Computed values

According to r2SCAN, EuPaO₄ (space group R3̄m) has an effective density of states for holes at T = 300 K of 7.3e+20 cm⁻³, a splitting between the top valence band and the next same-spin band of 0.00 eV and a splitting between the highest spin-up and highest spin-down valence states of 0.75 eV.